DFT results

We ran r2SCAN+rVV10//rev-vdW-DF2 on the reaction Mo(CH2CHCHCH2)3* → Mo(CH2CHCHCH2)2* + CH2CHCHCH2* on Mo(110) precovered with 11.4 H per nm² (1.75 nm² cell) (remark: the same calculation in rev-vdW-DF2 missed its lab check on clean surfaces' barriers; the barrier may be far too high, as the path may not begin at the reactant's lowest pose) and found that its activation barrier from the adsorbed reactant is 1.69 eV and its energy of the transition state relative to the gas-phase reactant is -2.06 eV.